- Pb3S2Te (space group I4/mmm, no. 139), -0.5% uniaxial strain along [001]: r2SCAN+rVV10 cell volume per atom 28.9 Å3/atom